Computed values

Compound, Symmetry, System, Method, QTAIM charge of Pt in the ground-state configuration [e], μ(Pt) in the lowest-energy state [μB], ΔV_rel (ground state) [Å³], Shortest Pt-Si distance in the lowest-energy state [angstrom], Shortest Pt-Ti distance in the lowest-energy state [angstrom]
Ti3SiC2, "P63/mmc, No. 194", "platinum diffusion via vacancies, occupying the Si lattice site, associated with a missing Si atom", r²SCAN, -1.81, 0, 6.9, 2.58, 2.69